Computed values

| Formula | Space group | System | Functional | Result |
|---|---|---|---|---|
| Gd2Si2O7 | C2/m | temperature: 300 | Boltzmann equation in PET-OMat, on a structure that the potential relaxed and DFT didn't | wave-like tunneling fraction of κL at 300 K from the Boltzmann transport equation with a machine learning potential 3.68 %; fraction of the scattering of heat-carrying phonons arising from four-phonon (4ph) processes at 300 K in a Boltzmann transport calculation with a machine learning interatomic potential (MLIP) 9.4 %; Λ50 at 300 K (phonon BTE, MLIP) 34.1 nm; 300 K lattice thermal conductivity (LTC) along a from the Peierls–Boltzmann equation using a machine-learned potential 8.10 W/(m·K); b-axis lattice thermal conductivity at 300 K (machine-learned interatomic potential, phonon BTE) 4.75 W/(m·K); c-axis lattice thermal conductivity at 300 K from the Boltzmann transport equation with a machine-learned potential 6.07 W/(m·K) |
| monoclinic WNiB₂ (311̄) | #12 | NM calculation | r2SCAN | work function φ 5.0 eV |